a-InGaZnO₄, O atom (bonded to 2 In and 1 Ga; to 3 In and 1 Ga without the defect; 3.65 Å from the defect) at interstitial H (charge -1; as H on metal; nearest metals Ga at 1.8 Å, In at 1.9 Å, Ga at 2.7 Å, Zn at 3.0 Å and In at 3.1 Å)
functional: DFT (r2SCAN)
remark: not checked against measurements; a learned potential made the glass; usually not the lowest form at this charge; without the cell's charged background, about 0.2 eV higher per unit of positive charge; with the core hole its sign may differ
O 1s binding energy shift in the initial-state approximation, relative to the O mean in the pristine film: -0.26 eV
initial-state O 1s core-level binding energy shift relative to the same atom in the defect-free structure: -0.31 eV

amorphous oxide with a metal composition of In:Ga:Zn = 4:2:3, O atom (bonded to 2 In and 1 Zn; 2.88 Å from the defect) at interstitial H (charge -1; as a hydroxyl; nearest metals Ga at 2.4 Å, Zn at 2.5 Å, Ga at 2.8 Å, Ga at 2.9 Å and In at 3.0 Å)
functional: DFT (r2SCAN)
remark: not checked against measurements; a learned potential made the glass; it may ionize in a larger cell; metals trap two of the electrons, and in HSE06 such forms are almost never as stable as charge +1; includes a lasting rearrangement of the glass; without the cell's charged background, about 0.2 eV higher per unit of positive charge; with the core hole its sign may differ
O 1s binding energy shift in the initial-state approximation, relative to the O mean in the pristine film: -0.20 eV
initial-state O 1s core-level binding energy shift relative to the same atom in the defect-free structure: -0.30 eV

amorphous In-Ga-Zn oxide (In:Ga:Zn = 3:1:2), O atom (bonded to 1 Ga and 2 Zn; 3.09 Å from the defect) at an O vacancy holding one H (charge +1; as H on metal; the missing O was bonded to 2 In, 1 Ga and 1 Zn; nearest metals Zn at 2.0 Å, In at 2.1 Å, Ga at 2.3 Å, In at 2.5 Å and Zn at 3.2 Å)
functional: DFT (r2SCAN)
remark: not checked against measurements; a learned potential made the glass; without the cell's charged background, about 0.2 eV higher per unit of positive charge; with the core hole its sign may differ
O 1s binding energy shift in the initial-state approximation, relative to the O mean in the pristine film: 0.08 eV
initial-state O 1s core-level binding energy shift relative to the same atom in the defect-free structure: 0.34 eV

a-InGaO (In:Ga = 1:1), O atom (bonded to 1 In and 2 Ga; 3.87 Å from the defect) at an O vacancy holding one H (charge +1; as H on metal; the missing O was bonded to 1 In and 2 Ga; nearest metals Ga at 1.8 Å, Ga at 2.2 Å, In at 2.5 Å, Ga at 2.8 Å and In at 3.6 Å)
functional: DFT (r2SCAN)
remark: not checked against measurements; a learned potential made the glass; without the cell's charged background, about 0.2 eV higher per unit of positive charge; with the core hole its sign may differ
O 1s binding energy shift in the initial-state approximation, relative to the O mean in the pristine film: 0.03 eV
initial-state O 1s core-level binding energy shift relative to the same atom in the defect-free structure: 0.00 eV

amorphous In2O3, O atom (bonded to 4 In; to 3 In without the defect; 2.56 Å from the defect) at interstitial H (charge -1; as H on metal; nearest metals In at 1.9 Å, In at 2.0 Å, In at 2.8 Å, In at 2.8 Å and In at 3.1 Å)
functional: DFT (r2SCAN)
remark: not checked against measurements; a learned potential made the glass; usually not the lowest form at this charge; includes a lasting rearrangement of the glass; without the cell's charged background, about 0.2 eV higher per unit of positive charge; with the core hole its sign may differ
O 1s binding energy shift in the initial-state approximation, relative to the O mean in the pristine film: -0.20 eV
initial-state O 1s core-level binding energy shift relative to the same atom in the defect-free structure: -0.22 eV

amorphous In-Ga-Zn oxide (In:Ga:Zn = 2:2:1), O atom (bonded to 2 In, 1 Ga and 1 Zn; 3.46 Å from the defect) at interstitial H (charge -1; as a hydroxyl; nearest metals Zn at 2.3 Å, Ga at 2.4 Å, Ga at 2.4 Å, In at 2.8 Å and In at 2.9 Å)
functional: DFT (r2SCAN)
remark: not checked against measurements; a learned potential made the glass; it may ionize in a larger cell; metals trap two of the electrons, and in HSE06 such forms are almost never as stable as charge +1; without the cell's charged background, about 0.2 eV higher per unit of positive charge; with the core hole its sign may differ
O 1s binding energy shift in the initial-state approximation, relative to the O mean in the pristine film: 0.01 eV
initial-state O 1s core-level binding energy shift relative to the same atom in the defect-free structure: -0.48 eV

amorphous oxide with a metal composition of In:Ga:Zn = 2:1:1, O atom (bonded to 2 In, 1 Ga and 1 Zn; 2.88 Å from the defect) at interstitial H (charge -1; as H on metal; nearest metals In at 1.8 Å, Ga at 2.6 Å, Zn at 2.7 Å, Zn at 2.7 Å and In at 2.7 Å)
functional: DFT (r2SCAN)
remark: not checked against measurements; a learned potential made the glass; usually not the lowest form at this charge; includes a lasting rearrangement of the glass; without the cell's charged background, about 0.2 eV higher per unit of positive charge; with the core hole its sign may differ
O 1s binding energy shift in the initial-state approximation, relative to the O mean in the pristine film: -0.10 eV
initial-state O 1s core-level binding energy shift relative to the same atom in the defect-free structure: -0.07 eV

amorphous Ga-Zn oxide (Ga:Zn = 5:1), O atom (bonded to 3 Ga; to 3 Ga and 1 Zn without the defect; 2.51 Å from the defect) at an O vacancy holding one H (charge -1; as H on metal; the missing O was bonded to 3 Ga; nearest metals Ga at 1.3 Å, Ga at 2.0 Å, Ga at 2.4 Å, Ga at 3.0 Å and Ga at 3.5 Å)
functional: DFT (r2SCAN)
remark: not checked against measurements; a learned potential made the glass; metals trap two of the electrons, and in HSE06 such forms are almost never as stable as charge +1; without the cell's charged background, about 0.2 eV higher per unit of positive charge; with the core hole its sign may differ
O 1s binding energy shift in the initial-state approximation, relative to the O mean in the pristine film: -0.21 eV
initial-state O 1s core-level binding energy shift relative to the same atom in the defect-free structure: -0.50 eV